formula, space group, method, absorption cross section per unit volume of a small sphere in water from 400 to 700 nm [μm²/μm³], absorption cross section per unit volume of a small sphere in water from 700 to 1350 nm [μm²/μm³]
hexagonal TiHfSi, No. 189, r2SCAN, 16, 3.8